Computed values

| formula | symmetry | method | result |
|---|---|---|---|
| Ni3Sb2Se2 | C2/m | r2SCAN meta-GGA | elastic constant (C11) 145 GPa; elastic constant (C12) 75.7 GPa; elastic constant (C13) 51.0 GPa; elastic constant (C22) 166 GPa; elastic constant (C23) 65.3 GPa; elastic constant (C33) 158 GPa |
| ScNi₂As₂ | P4/nmm | r2SCAN meta-GGA | width of hyperbolic range 0.00 eV; mean interband ε2 from 800 to 2500 nm 34 |
| Ce₄RuAt₅ | C2/m | r2SCAN+rVV10 | electron density of states mass 5.0 m_e; effective density of conduction states at 300 K 2.8e+20 per cm³; distance to the next conduction band of its spin 0.01 eV; hole mass 2.0 m_e; hole density of states mass 2.1 m_e; effective density of valence states at 300 K 7.4e+19 per cm³ |
| NaInGe₂O₆ | C2/c | r2SCAN shifted to the HSE06 gap | onset of direct absorption at 1 per μm 4.68 eV; theoretical onset above band gap 0.31 eV; onset of direct absorption at 10 per μm 5.57 eV; direct absorption at 589 nm 0.00 per μm; efficiency of an ideal solar cell 0.5 μm thick by direct absorption 0.0 % |
| Zn₂SnF₆ | P3̄1m | r2SCAN meta-GGA | formation energy -2.48 eV/atom |
| V₄OF₁₁ | P1 | r2SCAN+U | electron mass (at 2° from a) 3.4 m_e; electron mass (at 4° from the normal to the ac plane) 32 m_e |
| PrAsSe | P4/nmm | r2SCAN meta-GGA | mean Bader charge (Pr) 1.79 e; mean Bader charge (As) -0.56 e; mean Bader charge (Se) -1.23 e |
| Sr₂YInS₅ | Cmc2₁ | r2SCAN shifted to the HSE06 gap | onset of direct absorption at 1 per μm 2.98 eV; theoretical onset above band gap 0.14 eV; onset of direct absorption at 10 per μm 3.87 eV; direct absorption at 589 nm 0.00 per μm; efficiency of an ideal solar cell 0.5 μm thick by direct absorption 4.8 % |
| Rh₅Zn₆Ga | Immm | r2SCAN meta-GGA | states at the Fermi level per eV per atom of its element (Rh 4d) 0.32; states at the Fermi level per eV per atom of its element (Zn 3d) 0.011; states at the Fermi level per eV per atom of its element (Ga 4s) 0.096; states at the Fermi level per eV per atom of its element (Ga 4p) 0.25 |
| cobalt(II) carbonate | R3̄c | r2SCAN+U | hole mass (in the ab plane) 2.4 m_e; hole mass (along c) 5.5 m_e |
| Li3Sr2HgSb4 | P-4m2 | r2SCAN+rVV10 | interband ε2 (3 eV) 13; interband ε2 (5 eV) 7.0 |
| Ca₁₂PtZn₆ | Im3̄ | r2SCAN meta-GGA | states at the Fermi level per eV per atom of its element (Ca 3d) 0.80; states at the Fermi level per eV per atom of its element (Pt 5d) 0.11; states at the Fermi level per eV per atom of its element (Zn 3d) 0.007 |